Computed values

[HSE06+D3] AlS (space group R3m): volume = 21 Å³/atom
[r²SCAN] MoTi2 (space group I4/mmm): calculated VBM–CBM gap = 0.0 eV
[r²SCAN] La3Ag2Zn2Si4 (space group Immm), (114) surface: work function Φ = 3.7 eV
[r²SCAN+U] manganese(IV) selenite (space group P2_1/c): shear modulus = 29 GPa, elastic modulus (E) = 70 GPa
[r²SCAN+U] O'3-sodium nickel oxide (remark: without scattering by spins): r2SCAN+U phonon thermal conductivity in the a direction at 300 K from Boltzmann transport theory = 13.19 W/(m·K), b-axis κL at 300 K from the phonon BTE with r2SCAN+U = 30.25 W/(m·K), c-axis lattice thermal conductivity at 300 K from the Boltzmann transport equation with r2SCAN+U = 8.61 W/(m·K), maximum directional κL at 300 K from the r2SCAN+U phonon Boltzmann transport equation = 30.25 W/(m·K), κl,avg (300 K, isotopically pure, BTE, r²SCAN+U) = 17.59 W/(m·K)
[r²SCAN+U] NaMnVO4 (space group Pnma) (remark: without LO-TO splitting): ω_max(Γ) = 905 1/cm
[strained cells' levels (r²SCAN, without spin-orbit coupling)] BeCd4Se5 (space group I-4): electron deformation potential = 4.3 eV
[r²SCAN] Rb2BaOsO6 (space group C2/m): mass density = 5.60 g/cm³, energy above the lowest-energy combination of other phases = 4 meV atom⁻¹, cohesive energy (E_coh) = 4.66 eV atom⁻¹
[r²SCAN] Nb2NiSi2 (space group Immm), (112) surface, no spin: surface formation energy = 2.4 J/m²
[r²SCAN+rVV10 with independent particles and G0W0's gap] SnTi2O6 (space group P-31m), gap: G0W0, wavelength: 800, thickness: 500: variation of the optical absorption onset with polarisation = 0.01 eV, abs. coeff. (800 nm) = 0.00 per μm, theoretical maximum solar cell efficiency for a film 500 nm thick = 0.0 %, IPA optical dielectric constant = 5.05, reciprocal dispersive power = 22.5
[r²SCAN] FeCa2LiN2 (space group P4_2/mnm): ΔEf = -0.8 eV atom⁻¹
[r²SCAN+rVV10] Y5Si2Bi2 (space group Cmce): bulk elastic modulus = 63 GPa
[r²SCAN] (111)-oriented PtMn3Ti4 surface (space group Pmmm): surface formation energy = 2.0 J/m²
[r²SCAN] (010)-oriented RuNiLaSrO6 surface (space group Pc): surface formation energy = 1.3 J/m²
[r²SCAN] K3I2Br (space group P-3m1): energy of the next band above the CBM at the same k-point, relative to the CBM = 1.49 eV, smallest separation ΔE_min to the next band for near-edge hole states = 0.00 eV, smallest principal effective mass of holes = 1.91 mₑ, maximum eigenvalue of the hole effective-mass tensor = 39.19 mₑ, magnitude of the exchange splitting of the valence band edge = 0.00 eV, energy separation to the next band at the valence band maximum = 0.00 eV
[r²SCAN+rVV10] cristobalite-type BAsO4 (space group I-4): mass density = 3.71 g/cm³, energy above the lowest-energy combination of other phases = -44 meV atom⁻¹, cohesive energy (E_coh) = 5.28 eV atom⁻¹; vs expt.: density 3.64 g/cm³
[r²SCAN] CdBi4O9 (space group P2/c): magnetization M = 0.0 Bohr magnetons per atom
[r²SCAN] ScAl3N4 (space group Amm2): calculated smallest direct gap = 3.71 eV
[r²SCAN+rVV10] GaInAg2Se4 (space group I-4): volume = 26 Å³/atom
[r²SCAN] Ga2Zn3CdAg2Se8 (space group P1): ΔEf = -0.7 eV atom⁻¹
[the Boltzmann equation for a metal (on r²SCAN's electron-phonon coupling, with PBEsol's spin-orbit correction)] CoThGe2 (space group Cmcm): electron mean free path at 300 K = 5.8 nm, phonon-limited electrical resistivity at 300 K = 30.67 μΩ·cm, r2SCAN square-wire resistivity ρ (w = 8 nm, T = 300 K, any SOC correction included) = 33.8 μΩ·cm, r2SCAN Drude scattering time τ of electrons at 300 K, including any SOC correction = 10.7 fs, resistivity anisotropy ρ_max/ρ_min (r2SCAN, with any spin-orbit correction) = 3.60, electrical resistivity due to phonon scattering at 300 K in the direction of highest conductivity (r²SCAN plus any spin-orbit coupling correction) = 20.90 μΩ·cm
[HSE06] MnSn(BO3)2 (space group R-3): calculated VBM–CBM gap = 4.1 eV
[r²SCAN] GeSe2 (space group Fdd2): bulk elastic modulus = 14 GPa
[r²SCAN] Nb5Bi (space group Cmmm): ΔEf = 0.0 eV atom⁻¹